First-principles data

compound, space group, case, method, remark, result
CoCu2, Fm-3m, "Ru substituting for Co, 25% Ru", BLYP, -, average DOS within approximately ±0.4 eV of the Fermi level 1.226 states/eV per atom; spin polarisation of the electronic states near the Fermi level -66.13 %; total spin magnetic moment of the cell 5.864 μB; highest spin moment of any atom 1.476 μB
TaMoCN, No. 187, "B-for-C substitution (B_C), 12.5% B", DFT (PBEsol), -, average DOS within approximately ±0.4 eV of the Fermi level 0.436 states/eV per atom
L10 MnGa, No. 123, "Mo-for-Mn substitution (Mo_Mn), under +1.5% of biaxial strain in the (001) plane, 25% Mo", DFT (PBEsol), -, average DOS within approximately ±0.4 eV of the Fermi level 0.573 states/eV per atom; spin polarisation of the electronic states near the Fermi level -11.60 %; total spin magnetic moment of the cell 8.672 μB; highest spin moment of any atom 2.708 μB
TaSe2 (tantalum(IV) selenide), No. 194, "Bi-for-Se substitution (Bi_Se), 1 in 16", optB88-vdW, -, average DOS within approximately ±0.4 eV of the Fermi level 0.637 states/eV per atom
BaTaNb2O6, Amm2, "neutral Nb vacancy, 30-atom cell", DFT (PBE), -, average DOS within approximately ±0.4 eV of the Fermi level 0.202 states/eV per atom
B2 AuZn, -, -, DFT (PBE), -, average DOS within approximately ±0.4 eV of the Fermi level 0.240 states/eV per atom
rutile ruthenium oxide, -, -, DFT (PBEsol), -, average DOS within approximately ±0.4 eV of the Fermi level 0.640 states/eV per atom
Hf4Ta2In5, No. 15, -, optB88-vdW, -, average DOS within approximately ±0.4 eV of the Fermi level 0.840 states/eV per atom
LaRhGe3, No. 107, "Sb-for-Ge substitution (Sb_Ge) (5-fold site), 16.7% Sb", r2SCAN meta-GGA, -, average DOS within approximately ±0.4 eV of the Fermi level 0.315 states/eV per atom
ordered TiSi0.5Ge0.5, No. 10, "Zn-for-Ge substitution (Zn_Ge), under +1.5% of biaxial strain in the (001) plane (on the ordered crystal's own axes), 1 in 6", DFT (PBE), -, average DOS within approximately ±0.4 eV of the Fermi level 0.622 states/eV per atom
ordered Sn0.125Ge0.875, No. 160, "neutral Ge vacancy (V_Ge) (site 1 of 7), 32-atom cell", DFT (PBEsol), -, average DOS within approximately ±0.4 eV of the Fermi level 0.209 states/eV per atom
Co3Cu2, No. 164, "Ru-for-Co substitution (Ru_Co) (site 2 of 3), 16.7% Ru", r2SCAN meta-GGA, -, average DOS within approximately ±0.4 eV of the Fermi level 0.693 states/eV per atom; spin polarisation of the electronic states near the Fermi level -35.55 %; total spin magnetic moment of the cell 8.502 μB; highest spin moment of any atom 1.837 μB
WN (tungsten mononitride), No. 186, "(10-10)-oriented surface, 5.0 Å film", DFT (PBE), doubtful, average DOS within approximately ±0.4 eV of the Fermi level 0.792 states/eV per atom
Ta2WMoP4, Cm, "neutral P vacancy (next to 1 Mo, 2 Ta and 3 W), 24-atom cell", r2SCAN meta-GGA, -, average DOS within approximately ±0.4 eV of the Fermi level 0.471 states/eV per atom
NiAl2, No. 164, "neutral interstitial H atom (H_i), 27-atom cell", WC, -, average DOS within approximately ±0.4 eV of the Fermi level 0.406 states/eV per atom
Nb3Ag, No. 10, "neutral Ag vacancy (V_Ag), 32-atom cell", DFT (PBEsol), -, average DOS within approximately ±0.4 eV of the Fermi level 0.877 states/eV per atom
ordered Ta0.5Nb0.5C, No. 187, "P-for-C substitution (P_C), 12.5% P", DFT (PBE), -, average DOS within approximately ±0.4 eV of the Fermi level 0.400 states/eV per atom
Si3CGe2, P3m1, "P substituting for Ge (site 1 of 2), 1 in 8", DFT (PBE), -, average DOS within approximately ±0.4 eV of the Fermi level 0.179 states/eV per atom
A15 Ti3Au, -, "neutral Ti on the Au site (Ti_Au), 32-atom cell", DFT (PBEsol), -, average DOS within approximately ±0.4 eV of the Fermi level 1.213 states/eV per atom
ordered Hf0.6Zr0.4N, No. 12, "Ti-for-Hf substitution (Ti_Hf) (site 2 of 2), 1 in 9", DFT (PBEsol), -, average DOS within approximately ±0.4 eV of the Fermi level 0.321 states/eV per atom
InGa2Bi3, P3m1, "neutral In vacancy, 24-atom cell", revPBE, doubtful, average DOS within approximately ±0.4 eV of the Fermi level 0.382 states/eV per atom
MoAlB MAB phase, No. 63, "W-for-Mo substitution (W_Mo), 25% W", DFT (PBEsol), -, average DOS within approximately ±0.4 eV of the Fermi level 0.220 states/eV per atom
ordered W0.75Mo0.25Te2, No. 6, -, PBE+D3(BJ), -, average DOS within approximately ±0.4 eV of the Fermi level 0.309 states/eV per atom
HfNb3C4, R-3m, "Cr substituting for Nb (site 2 of 2), 1 in 12", DFT (PBEsol), -, average DOS within approximately ±0.4 eV of the Fermi level 0.346 states/eV per atom; spin polarisation of the electronic states near the Fermi level 3.32 %; total spin magnetic moment of the cell 1.387 μB; highest spin moment of any atom 1.633 μB
Ge2Si3C3Sn2, No. 8, -, DFT (PBEsol), -, average DOS within approximately ±0.4 eV of the Fermi level 0.099 states/eV per atom
omega-tungsten diboride, -, "neutral interstitial O atom (O_i), 48-atom cell", DFT (PBE), -, average DOS within approximately ±0.4 eV of the Fermi level 0.274 states/eV per atom
Sr3NbTi2O9, No. 123, "La-for-Sr substitution (La_Sr) (site 1 of 2), 1 in 6", DFT (PBE), -, average DOS within approximately ±0.4 eV of the Fermi level 0.225 states/eV per atom
SrAl4, No. 139, "neutral Sr vacancy (V_Sr), 45-atom cell", r2SCAN meta-GGA, -, average DOS within approximately ±0.4 eV of the Fermi level 0.263 states/eV per atom
Nb2CN, Imm2, "Cl substituting for N, 1 in 8", DFT (PBE), -, average DOS within approximately ±0.4 eV of the Fermi level 0.446 states/eV per atom
TiW4Ru5, No. 123, "Ta-for-W substitution (Ta_W) (site 1 of 2), 25% Ta", optB88-vdW, -, average DOS within approximately ±0.4 eV of the Fermi level 0.915 states/eV per atom
TaNbCo4, F-43m, "neutral Ta-on-Co antisite, 24-atom cell", DFT (PBEsol), -, average DOS within approximately ±0.4 eV of the Fermi level 1.332 states/eV per atom
IrPtGeSi, Pm, under -1.5% of biaxial strain in the (001) plane (on the ordered crystal's own axes), DFT (PBEsol), -, average DOS within approximately ±0.4 eV of the Fermi level 0.182 states/eV per atom